Simulation summary

With ωB97M-V/C-PCM//B3LYP-D4 with no outer waters and a literature proton hydration energy, we obtain for the loss of H⁺ from [WO3(H3SiO4)]⁻ to give [WO3(H2SiO4)]²⁻ in aqueous solution (ligand, in any protonation state: silicate) (remark: the same calculation in ωB97M-V/SMD missed its lab check) a pK_a at 25 °C of 15.4.
Calculations on a substitutional B impurity adjacent to an interstitial C atom in diamond cubic silicon (ground-state structure at each charge state q) with HSE06 (remark: a charge isn't stable at this strain) yield a formation energy shift for q = +1 at EF = EV under -2% in-plane biaxial strain on (001), energetically preferred orientation of 10 meV and a formation energy shift for q = +1 at EF = EV under +2% in-plane biaxial strain on (001), energetically preferred orientation of 202 meV.
Calculations on C on Al's site next to a vacancy of Al in alpha-Al2O3 (R-3c) (charge +1, spin 3/2, about C1 symmetry, nucleus: O with 3 Al at 1.87 to 1.94 Å, 5.13 Å from the atom with the most spin, mean of 2 alike) with HSE06 (remark: a state with opposed spins is lower; the ground state is unsure) yield a ¹⁷O HFC principal value Aii (lowest in magnitude) of 24.0 MHz, a principal component of A(¹⁷O) with the second-largest magnitude of 24.1 MHz, a ¹⁷O A-tensor eigenvalue of largest magnitude of -97.0 MHz and a core correction A1c to the ¹⁷O Fermi-contact hyperfine coupling of 33.8 MHz.
Calculations on the etch step (*Cl)3(*O)(*OH)HfCl → the surface without it + HfCl4(g) (HfCl4 leaving; once the site has reacted with 4 HCl) on pristine monoclinic HfO2(001) (1.06 nm² surface cell) with r2SCAN+rVV10 (remark: not checked against measurements; the surface is metastable, as it has a lower form) yield a net reaction energy after product desorption of 1.75 eV and an energy of the desorbed gaseous product relative to its adsorbed state of 2.73 eV.